BiSbSe2Te (space group R3m), sheet, 2 layers
functional: PBE+D3(BJ)
cleavage energy: 0.4 J/m²

rhombohedral ordered In0.5Ga0.5S (space group R3m, No. 160), freestanding sheet, 2L
functional: PET-OMAD-S+D3(BJ) (machine-learned potential)
cleavage energy: 0.5 J/m²

BiSbSeTe2 (space group P2/m), sheet, 2 layers
functional: PET-OMat-S+D3(BJ) (machine-learned potential)
cleavage energy: 0.4 J/m²

SnGeSeTe (space group P21/m), sheet, 2 layers
functional: rev-vdW-DF2
remark: doubtful
cleavage energy: 0.5 J/m²

monoclinic BiSb3Se3Te3 (space group Pm, No. 6), freestanding sheet, 1 layer thick
functional: PBE+D3(BJ)
cleavage energy: 0.4 J/m²

trigonal WSeTe (space group P-3m1, No. 164), freestanding sheet, 1 layer thick
functional: rVV10
cleavage energy: 0.5 J/m²

Janus SnSSe, freestanding sheet, 4L
functional: PBE+D3(BJ)
cleavage energy: 0.4 J/m²

trigonal ZrSeTe (space group P3m1, No. 156), freestanding sheet, 1 layer thick
functional: DFT (LDA)
cleavage energy: 0.3 J/m²

1T-tantalum disulfide, freestanding sheet, 4L
functional: rev-vdW-DF2
cleavage energy: 0.4 J/m²

rhombohedral ordered ZrNCl0.5Br0.5 (space group R3m, No. 160), freestanding sheet, 1 layer thick
functional: DFT (LDA)
cleavage energy: 0.2 J/m²

1T-HfS2 (space group P-3m1), sheet, 4 layers
functional: DFT (LDA)
cleavage energy: 0.2 J/m²

trigonal MoSeTe (space group P-3m1, No. 164), freestanding sheet, 1 layer thick
functional: DFT (LDA)
cleavage energy: 0.2 J/m²